Simulation summary

Compound & Symmetry & Case & Method & Remark & Result \\
\hline
CH2NH2 adsorbed on Si-terminated hexagonal MoSi2(10-11) & - & - & rev-vdW-DF2 & the surface itself rearranges & d$_{min}$(C–Si), adsorbate C to surface Si 1.92 Å; d$_{min}$(N–Mo), adsorbate N to surface Mo 2.33 Å; C-H bond length of the adsorbed species 1.10 Å; C-N bond length of the adsorbed species 1.48 Å; N-H bond length of the adsorbed species 1.03 Å \\
unmodified copper (111) & - & ordered monolayer of the amine C18H39N (R-NH2 → RNH2*, R = octadecyl), 4.55 molecules per square nanometre, with 1 in the computational cell & BEEF-vdW on rev-vdW-DF2 geometries & this kind of calculation missed its lab check; such changes were mostly too negative & work function change upon coating -2.73 eV \\
graphitic-like hexagonal ZnO (planarity enforced) with all-Mg cation columns along c making up 50% of the cation sites & - & Zn$_{24}$Mg$_{24}$O$_{48}$ supercell, zero stress & GGA-PBEsol & not checked against measurements & a lattice parameter 3.467 Å; unit-cell dimension along the c axis 4.292 Å \\
gaseous Fe(allyl)2 & - & name: bis(allyl)iron & B2GP-PLYP-D3(BJ)//ωB97X-D3(BJ) & not checked against measurements & ionization energy (adiabatic, cation rearranged) 6.38 eV \\
non-crystalline In-Ga oxide of metal composition In:Ga = 3:1 & - & O atom (bonded to 1 In and 2 Ga; 2.96 Å from the defect) at interstitial H (charge -1; as H on metal; nearest metals In at 1.8 Å, In at 1.9 Å, Ga at 3.1 Å, In at 3.2 Å and In at 3.4 Å) & r²SCAN & not checked against measurements; a learned potential made the glass; usually not the lowest form at this charge; includes a lasting rearrangement of the glass; without the cell's charged background, about 0.2 eV higher per unit of positive charge; with the core hole its sign may differ & O 1s binding energy shift in the initial-state approximation, relative to the O mean in the pristine film -0.11 eV; initial-state contribution to the O 1s binding energy shift, referenced to the same atom with no defect present -0.15 eV \\
NiAs-type nickel bismuthide & - & - & r²SCAN & not checked against measurements & contribution of open sheets to the total Fermi surface area 61 %; contribution of closed hole sheets to the total Fermi surface area 14 %; closed electron pockets, proportion of FS area 24 % \\
AbA BcB AbA polytype of 3-layer MoSe$_2$ & - & stacking order: bottom → top, anions: uppercase, doping: symmetric dual gate, carrier temperature: 300 K, geometry: fixed, step: top vacuum − bottom vacuum, each extrapolated to midway between the outermost atoms & rev-vdW-DF2 with spin-orbit coupling & the same calculation in r2SCAN+rVV10 missed its lab check & Δφ (3×10¹³ holes/cm²) 0.0 mV; Δφ (1×10¹³ holes/cm²) 0.0 mV; Δφ (0.3×10¹³ holes/cm²) 0.0 mV; ΔV (undoped) 0.0 mV; potential step ΔV at 0.3×10¹³ cm⁻² electron doping 0.0 mV; potential step ΔV at 1×10¹³ cm⁻² electron doping 0.0 mV \\
a single Ru adatom on one layer of pseudomorphic Ni on Co(0001) & - & - & transition-state theory on r2SCAN+rVV10 with RPBE's prefactor & not checked against measurements; the added element's arrangement is assumed & rate constant k$_{hop}$(25 °C) per path, easiest direction 1.8e+10 s⁻¹; rate constant k$_{hop}$(100 °C) per path, easiest direction 4.7e+10 s⁻¹ \\
S substituting for Sc at the coincidence interface of Al3Sc(111) with two sheets of graphene & - & most stable site, one solute atom per 0.87 nm², matched at 3:16 surface cells, rotated by 30°, graphene strained by 1.8% and 1.8% & r2SCAN+rVV10 & an idealized interface, with no sites tried inside the graphene & nearest Al neighbor distance of the S solute 2.33 Å; nearest Sc neighbor distance of the S solute 2.95 Å; nearest C neighbor distance of the S solute 3.18 Å; q$_{Bader}$ of the S solute -1.74 e; Voronoi volume of the S solute 19.4 Å^3 \\
cubic Rh (rhodium metal) & Fm$\bar{3}$m & Ti solute atom at an Rh lattice site, coherent TB on (111), & r²SCAN & this method missed its lab check & Δγ per 1% of sites (dilute random solution estimate) -8.4 mJ/m² \\
HF adsorbed on α-cristobalite SiO$_2$(101) with 2.4 –OSi(CH3)3 and 2.4 –OH per nm² & - & 0.61 intact molecules per nm² & r2SCAN+rVV10 & one of several forms of this termination & net Bader charge of the adsorbate -0.03 e; change in vacuum level on adsorption 0.06 eV \\
H-passivated Si$_{0.5}$Ge$_{0.5}$(100)-2×1 (one H on every dimer atom) after an uptake of 3.3 HF/nm² & - & recoil ejection of GeH2 from the surface, GeH$_2$ launched as a whole with 6.368 eV along the outward normal, its Ge having 2 bonds to surface Si and lying 3.16 Å below the outermost atom, 1.22 nm² surface cell, T = 0 K, single trajectory & r2SCAN molecular dynamics & - & ΔE$_{pot}$ at 13.3 fs 0.82 eV; ΔE$_{pot}$ at 28.3 fs 2.23 eV; ΔE$_{pot}$ at 46.3 fs 3.65 eV; ΔE$_{pot}$ at 74.8 fs 4.98 eV; ΔE$_{pot}$ at 141.7 fs 4.38 eV; ΔE$_{pot}$ at 222.34 fs 4.37 eV \\
Si (silicon) & - & C–C complex (C$_\text{i}$–C$_\text{i}$), -1 charge state, S = 1/2, symmetry close to Cs & r2SCAN on HSE06 geometries & - & N↑ − N↓ summed over all C atoms 0.58 electrons; N↑ − N↓ summed over all Si atoms 0.42 electrons \\
clean amorphous InGaZnO$_4$ surface & - & In atom (in C6H15InN; bonded to 2 C and N, and to O of the surface) of reacted (3-dimethylaminopropyl)dimethylindium (split into C6H15InN (on O) and CH3 (on In)), adsorption density 0.86 nm⁻² & PBEsol ΔSCF on r2SCAN+rVV10 geometries & its lab check passed, but had no case like this; one small patch, and a learned potential made the glass; its calibration, in a metal, may not carry over; other products may be lower & E$_B$(In 3d5/2) (adsorbate-free surface E$_{vac}$ = 0, calibrated to one experimental line) 450.25 eV \\
reaction of HF with SiF$_3$–OSi(OH)$_2$F (model compound for SiO$_2$) that cleaves the Si–O linkage in aqueous solution & - & explicit solvation by 3 further H2O, 1 mol dm⁻³ etchant, by an associative mechanism & ωB97M-V/C-PCM//B3LYP-D4 & this method missed its lab check; in ωB97M-V/SMD it lies below a neighboring minimum, so is no barrier from that side & free energy of the H-transfer transition state TS3 relative to the isolated reactants at 25 °C 14.5 kJ mol⁻¹ \\
amorphous Si$_3$N$_4$ with 4.3×10¹⁴ cm⁻² NH$_2$ and 4.3×10¹⁴ cm⁻² NH & - & CF3COOH adsorbed, 1.16 nm² surface unit cell, gas-phase pressure of 10 Pa & transition-state theory on rev-vdW-DF2//r2SCAN+rVV10 & not checked against measurements; one patch of a glass that a learned potential made; the slab has a lower form & common logarithm of the fraction of sites occupied by the intact molecule at equilibrium at 250 °C, disregarding reactions -5.5 \\